Formula  Space group  Case  Theory  Calculated band gap [eV]
PbCdSeTe  R3m  (11-20) surface, 6.5 Å film  DFT-HSE06  2.28
Pb2Sn2Te3Se  No. 139  -  DFT-PBEsol  0.00
Ge2Si(100) surface  No. 31  7.8 Å film, hydrogen-capped  DFT-HSE06  1.92
In3Al3P4As2  No. 8  -  DFT-HSE06  2.27